First-principles data

With scalar-relativistic MP2, we obtain for a single gas-phase pair of neutral Mo and Pt atoms (lowest electronic state found, relative to the separate atoms) (remark: not checked against measurements) an interaction energy (0.4 Å apart) of 7506.6 eV, an interaction energy (0.45 Å apart) of 5226.6 eV, an interaction energy (0.5 Å apart) of 3702.1 eV, an interaction energy (0.6 Å apart) of 2003.6 eV, an interaction energy (0.7 Å apart) of 1157.7 eV and an interaction energy (0.8 Å apart) of 680.6 eV. With scalar-relativistic ωB97M-V, we obtain for a single gas-phase pair of neutral Mo and Sb atoms (lowest electronic state found, relative to the separate atoms) (remark: not checked against measurements) an interaction energy (1.4 Å apart) of 50.09 eV, an interaction energy (1.5 Å apart) of 33.42 eV, an interaction energy (1.6 Å apart) of 22.01 eV, an interaction energy (1.8 Å apart) of 7.892 eV, an interaction energy (2 Å apart) of 1.724 eV and an interaction energy (2.2 Å apart) of -0.760 eV. With scalar-relativistic LDA, we obtain for an isolated pair of neutral Cl and Kr atoms (lowest electronic state found, relative to the separate atoms) (remark: not checked against measurements) an interaction energy (1.8 Å apart) of 5.147 eV, an interaction energy (2 Å apart) of 1.998 eV, an interaction energy (2.2 Å apart) of 0.508 eV, an interaction energy (2.4 Å apart) of -0.122 eV, an interaction energy (2.6 Å apart) of -0.330 eV and an interaction energy (2.8 Å apart) of -0.348 eV. With scalar-relativistic Hartree-Fock, we obtain for a single gas-phase pair of neutral K and Ir atoms (lowest electronic state found, relative to the separate atoms) (remark: not checked against measurements; lacks spin-orbit coupling, which matters here) an interaction energy (1.6 Å apart) of 11.93 eV, an interaction energy (1.8 Å apart) of 5.961 eV, an interaction energy (2 Å apart) of 3.067 eV and an interaction energy (2.2 Å apart) of 1.555 eV. With scalar-relativistic r2SCAN, we obtain for a single gas-phase pair of neutral Rb and Tl atoms (lowest electronic state found, relative to the separate atoms) (remark: not checked against measurements) an interaction energy (0.35 Å apart) of 10200.4 eV, an interaction energy (0.4 Å apart) of 7044.9 eV, an interaction energy (0.45 Å apart) of 4957.9 eV, an interaction energy (0.5 Å apart) of 3531.7 eV, an interaction energy (0.6 Å apart) of 1921.1 eV and an interaction energy (0.7 Å apart) of 1129.2 eV. With scalar-relativistic MP2, we obtain for an isolated pair of neutral Cr and Mn atoms (lowest electronic state found, relative to the separate atoms) (remark: not checked against measurements; less sure, as one determinant describes the pair poorly; far from CCSD(T), as second order isn't enough) an interaction energy (1.3 Å apart) of -8.122 eV and an interaction energy (1.4 Å apart) of 2.242 eV. With scalar-relativistic LDA, we obtain for a single gas-phase pair of neutral He and Hf atoms (lowest electronic state found, relative to the separate atoms) (remark: not checked against measurements; lacks spin-orbit coupling, which matters here) an interaction energy (2 Å apart) of 0.156 eV, an interaction energy (2.2 Å apart) of 0.107 eV, an interaction energy (2.4 Å apart) of 0.086 eV, an interaction energy (2.6 Å apart) of 0.070 eV, an interaction energy (2.8 Å apart) of 0.058 eV and an interaction energy (3 Å apart) of 0.031 eV. With scalar-relativistic ωB97M-V, we obtain for an isolated pair of neutral Zn and Kr atoms (lowest electronic state found, relative to the separate atoms) (remark: not checked against measurements) an interaction energy (0.6 Å apart) of 977.8 eV, an interaction energy (0.7 Å apart) of 558.2 eV, an interaction energy (0.8 Å apart) of 318.2 eV, an interaction energy (0.9 Å apart) of 191.0 eV, an interaction energy (1 Å apart) of 120.3 eV and an interaction energy (1.1 Å apart) of 78.46 eV.